Within PBEsol on HSE06 geometries, the ($\mathrm{Mg_{Si}}$–$\mathrm{Ge_{Si}}$) defect complex in β-silicon nitride in P6$_3$/m (charge -1, spin 1/2, about Cs symmetry, nucleus: N with 3 Si at 1.74 to 1.77 Å, 2.85 Å from the atom with the most spin, mean of 2 alike) is found to have an isotropic ¹⁴N hfcc of 4.04 MHz, a dipolar hyperfine coupling T of ¹⁴N (A∥ = A$_{iso}$ + 2T) of 5.08 MHz, a C$_Q$(¹⁴N) of -1.32 MHz and a local spin population from Voronoi analysis of 0.095 electrons. Within r2SCAN, Pca2₁ ZrO$_2$ with Ca on 6.25% and Mo on 6.25% of the cation sites (0 GPa, Zr$_{28}$Ca$_2$Mo$_2$O$_{64}$ quasirandom supercell, single configuration) (remark: not checked against measurements) is found to have a unit-cell dimension a of 5.297 angstrom, a unit-cell parameter b of 5.081 angstrom and a unit-cell parameter c of 5.109 angstrom. a single Mn adatom at a B step (with a triangular microfacet) of Au(111) was studied in PBEsol (remark: the same calculation in r2SCAN+rVV10 missed its lab check on metal adatoms; the adatom is metastable, as it's lower once it enters or rearranges the surface), where its adatom adsorption energy at the lower step edge, referenced to the isolated atom (negative if bound) equals -3.914 eV. layered hexagonal phase of AlN containing beryllium at 8.33% and hafnium at 8.33% of the cation sites, constrained to stay flat (0 GPa, Al$_{40}$Be$_4$Hf$_4$N$_{48}$ quasirandom supercell, single configuration) was studied in HSE06 on r²SCAN+rVV10 geometries (remark: not checked against measurements), where its E − E$_{wz}$ equals 171.7 meV per formula unit. Dissolved Au in NbSi2 in P6222 (rich limits set by the pure elements or spontaneous vacancies, ignoring other compounds) was studied in PBEsol on r²SCAN geometries (remark: the same calculation in r2SCAN missed its lab check), where its equilibrium activation energy Q for diffusion via Si vacancies in the Nb-rich limit, measured from its lowest-energy site equals 2.46 eV and its equilibrium activation energy for diffusion by the Si vacancy mechanism, relative to its most stable site (Si-rich limit) equals 3.81 eV. Within HSE06 on r²SCAN geometries, an O atom (bonded to 2 In and 2 Zn; 3.14 Å from the defect) at an O vacancy holding one H (charge -1; as H on metal; the missing O was bonded to 1 In and 3 Zn; nearest metals In at 1.5 Å, Zn at 1.8 Å, Zn at 1.9 Å, Zn at 2.2 Å and In at 3.3 Å) in amorphous In-Zn oxide (In:Zn = 1:3) (remark: such values missed their lab check; a learned potential made the glass; it may ionize in a larger cell; metals trap two of the electrons, and in HSE06 such forms are almost never as stable as charge +1) is found to have a ¹⁷O quadrupole coupling constant (C_Q) of 1.84 MHz. the reaction SiCl4* → SiCl3* + Cl* on Si-terminated PtSi(011) (axes b < a < c) precovered with 5.1 Cl per nm² (surface cell area 1.58 nm²) was studied in optB88-vdW//rev-vdW-DF2 (remark: not checked against measurements; the surface itself rearranges; the layer rearranges into a higher form than its reference, and a lower one may exist), where its surface reaction energy ΔE, each adsorbate in its own cell equals 1.07 eV. Within r²SCAN+rVV10, a C atom (in a molecule with no bond to the surface; bonded to 3 H and C; one of 4 alike) of intact adsorbed Hf(NEtMe)4 on α-Al$_2$O$_3$ (0001) (hydroxylated, bridging OH: 15.3 nm⁻²) (areal coverage of 0.73 per square nanometer) is found to have a carbon–hydrogen bond length of 1.09 angstrom, a bonded C–C distance of 1.53 angstrom and a vertical distance above the highest heavy atom of the adsorbate-free surface of 5.7 angstrom. polar Pca2₁ Hf$_{0.5}$Zr$_{0.5}$O$_2$ containing Y on 12.5% of cation sites together with compensating O-site vacancies on 3.12% of O sites (Hf$_{14}$Zr$_{14}$Y$_4$O$_{62}$ SQS supercell, one configuration, matched to the polar phase's (001) plane at -2% biaxial strain, own lowest-energy orientation) was studied in r²SCAN+rVV10, where its mean net Bader charge of Y equals 2.25 e, its mean net Bader charge of Hf equals 2.72 e, its mean net Bader charge of Zr equals 2.68 e and its mean net Bader charge of O equals -1.36 e. Within LAK on r²SCAN geometries, an O atom (bonded to 2 In and 1 Zn; to 2 In, 1 Ga and 1 Zn without the defect; 2.78 Å from the defect) at interstitial H (charge -1; as a hydroxyl; nearest metals In at 2.6 Å, Ga at 2.6 Å, In at 2.7 Å, Ga at 2.8 Å and In at 2.8 Å) in amorphous In-Ga-Zn-O (In:Ga:Zn = 2:3:1) (remark: such values missed their lab check; a learned potential made the glass; metals trap two of the electrons, and in HSE06 such forms are almost never as stable as charge +1; includes a lasting rearrangement of the glass) is found to have a ¹⁷O quadrupole coupling constant (C_Q) of 4.01 MHz. An N atom (bonded to H, N and C) of intact adsorbed benzotriazole on hydroxylated anatase TiO2(001), with 4.7 terminal OH per nm² (coverage 0.78 per nm²) was studied in r²SCAN ΔSCF on r²SCAN+rVV10 geometries (remark: its lab check passed, but had no case like this; the real surface's full reconstruction is left out), where its binding energy E$_b$ of the nitrogen 1s level with respect to the vacuum level of the surface without adsorbates (calibrated to one measured line) equals 406.78 eV. An O atom (bonded to 2 In and 1 Ga; 3.93 Å from the defect) at interstitial H (charge -1; as a hydroxyl; nearest metals In at 2.5 Å, In at 2.5 Å, In at 2.6 Å, In at 2.8 Å and Ga at 3.0 Å) in non-crystalline In-Ga oxide of metal composition In:Ga = 1:1 was studied in r2SCAN (remark: not checked against measurements; a learned potential made the glass; metals trap two of the electrons, and in HSE06 such forms are almost never as stable as charge +1; includes a lasting rearrangement of the glass; without the cell's charged background, about 0.2 eV higher per unit of positive charge; with the core hole its sign may differ), where its O 1s XPS binding energy shift (initial-state approximation) referenced to the mean of all O sites in the defect-free film equals -0.09 eV and its initial-state chemical shift of the O 1s XPS binding energy from the same atom's defect-free value equals 0.31 eV.